First-principles data

| Compound | Space group | Functional | Result |
|---|---|---|---|
| PrScSi | I4/mmm | r2SCAN | absorption of a small sphere in water (400 to 700 nm) 17 μm²/μm³; absorption of a small sphere in water (700 to 1350 nm) 4.5 μm²/μm³ |
| La2H4Se | R-3m | HSE06 | calculated band gap 2.87 eV |